Simulation summary

rev-vdW-DF2 run on Si-terminated PtSi(011) with one Si atom in the surface plane replaced by Zn, axes chosen so that b < a < c (remark: this method missed its lab check on pure metals) finished: Zn_Si defect formation energy with chemical potentials from solid Zn and solid Si = -0.13 eV, ΔE_seg (this site minus the equivalent site at 5.1 Å depth) = -0.05 eV
rev-vdW-DF2 run on one Cu atom filling a single Al vacancy 4.2 Å beneath the Al/Ni-terminated (110) facet of NiAl (remark: this method missed its lab check on pure metals) finished: Cu_Al defect formation energy with chemical potentials from solid Cu and solid Al = 1.08 eV
PBEsol on r²SCAN geometries run on substitutional W on the Ir site in amorphous Ir45Ta55, averaged over the different sites (remark: not checked against measurements; a learned potential made the glass; only 2 sites gave a value) finished: substitution energy with bulk W and bulk Ir as reference states = 1.25 eV
rev-vdW-DF2 run on C-doped Rh(110) (one substitutional dopant, site 1.2 Å below the surface), structural relaxation displaces carbon from the site (remark: this method missed its lab check on pure metals) finished: energy cost of replacing one rhodium atom by carbon, relative to gaseous CH4 less 2 H2 and to solid rhodium = 2.29 eV, ΔE_seg (this site minus the equivalent site at 5.2 Å depth) = -1.07 eV
BEEF-vdW on rescaled rev-vdW-DF2 geometries run on Co/Si-terminated CoSi(100) with one Si atom 3.0 Å below the surface replaced by Zn (remark: the same calculation in rev-vdW-DF2 missed its lab check on pure metals; the clean slab may be magnetic) finished: Zn_Si defect formation energy with chemical potentials from solid Zn and solid Si = 1.27 eV
RPBE on rescaled rev-vdW-DF2 geometries run on one substitutional platinum atom on the molybdenum sublattice 0.1 Å beneath the Mo/Si-terminated (110) facet of tetragonal-phase MoSi2 (remark: the same calculation in rev-vdW-DF2 missed its lab check on pure metals) finished: Pt_Mo defect formation energy with chemical potentials from solid Pt and solid Mo = -1.22 eV, ΔE_seg (this site minus the equivalent site at 4.6 Å depth) = -3.07 eV
r²SCAN+rVV10 on rescaled rev-vdW-DF2 geometries run on O in place of one Si atom 0.3 Å below the Si-terminated C49-TiSi2(021) surface, axes a < c < b, O relaxes off the site (remark: the same calculation in rev-vdW-DF2 missed its lab check on pure metals; the real surface would probably be partly covered by its own adatoms) finished: O_Si defect formation energy with chemical potentials from gas-phase H2O minus H2 for O and the elemental solid for Si = -0.91 eV, ΔE_seg (this site minus the equivalent site at 5.1 Å depth) = -2.96 eV
RPBE on rescaled rev-vdW-DF2 geometries run on Ni/Si-terminated NiSi(111) with one Si atom 2.5 Å below the surface replaced by Ga, axes chosen so that b < a < c (remark: the same calculation in rev-vdW-DF2 missed its lab check on pure metals) finished: energy change on replacing one silicon atom with gallium drawn from gaseous GaH3 less 3/2 H2, the removed atom going to solid silicon = -0.81 eV, ΔE_seg (this site minus the equivalent site at 4.9 Å depth) = 0.09 eV
BEEF-vdW on rescaled rev-vdW-DF2 geometries run on S-doped W(100) (one substitutional dopant, site 4.6 Å below the surface) (remark: the same calculation in rev-vdW-DF2 missed its lab check on pure metals) finished: S_W defect formation energy with chemical potentials from gas-phase H2S minus H2 for S and the elemental solid for W = 3.03 eV
RPBE on rescaled rev-vdW-DF2 geometries run on Ru-substituted Al3Ta(110) (Al-terminated, one Al → Ru, site depth 4.0 Å) (remark: the same calculation in rev-vdW-DF2 missed its lab check on pure metals) finished: Ru_Al defect formation energy with chemical potentials from solid Ru and solid Al = 1.11 eV
rev-vdW-DF2 run on Cl in place of one N atom 2.1 Å below the TiN(100) surface (remark: this method missed its lab check on pure metals) finished: substitution energy (Cl taken from gaseous HCl minus ½ H2, N returned to gaseous NH3 minus 3/2 H2) = 4.97 eV, ΔE_seg (this site minus the equivalent site at 4.3 Å depth) = 0.51 eV
BEEF-vdW on rescaled rev-vdW-DF2 geometries run on substitutional tantalum impurity on a host site 0.8 Å below the stepped (10-15) face of ruthenium (remark: the same calculation in rev-vdW-DF2 missed its lab check on pure metals) finished: Ta_Ru defect formation energy with chemical potentials from solid Ta and solid Ru = -1.03 eV, ΔE_seg (this site minus the equivalent site at 3.9 Å depth) = -0.12 eV